Calculated properties

The reaction O-[C4H12NSi]* + Hf(NEtMe)4 → O-Hf(NEtMe)3* + [C4H12NSi]NEtMe (Hf(NEtMe)4 = tetrakis(ethylmethylamido)hafnium) at a full inhibitor layer of bis(dimethylamino)dimethylsilane (bound by SiMe2(NMe2)2 + H* → SiC4H12N* + C2H7N; 2.1 per nm²), less one molecule per cell, on amorphous SiO2 with 4.1 OH per nm² (1.45 nm² cell) was studied in rev-vdW-DF2//r2SCAN+rVV10 (remark: not checked against measurements; one patch of a glass that a learned potential made; the reference layer relaxed to a lower form; the slab has a lower form), where its apparent activation energy relative to the separated reactants equals 1.30 eV, its surface reaction barrier starting from the adsorbed state equals 2.15 eV, its E(adsorbed products) − E(separated reactants) equals -0.41 eV and its ΔE_r for non-interacting reactants going to non-interacting products equals 0.01 eV.